## BaZnGa2Al in I-4m2, neutral native aluminum interstitial, 25-atom supercell
DFT (PBEsol) results
density of states within about 0.4 eV of the Fermi level: 0.292 states/eV per atom

## 2H-TaS2, bismuth-on-tantalum substitution, doped with 25% bismuth
r2SCAN meta-GGA results
density of states within about 0.4 eV of the Fermi level: 0.622 states/eV per atom

## Nb5Si3 in Fmmm
r²SCAN+rVV10 results
density of states within about 0.4 eV of the Fermi level: 0.389 states/eV per atom

## Zr3CN2 in P-6m2, neutral C vacancy, 36-atom cell
HSE06 hybrid DFT results
density of states within about 0.4 eV of the Fermi level: 0.231 states/eV per atom